Simulation summary

Within B3LYP-D4/C-PCM with no outer waters, [InCl₃(H₂O)₃] (solvent: water) (singlet with a distorted octahedral ligand arrangement) is found to have an In–Cl bond distance of 2.459 Å, a distance from In to the nearest coordinated water oxygen of 2.318 Å and a max. indium–water bond length r(In–O_w) of 2.323 Å.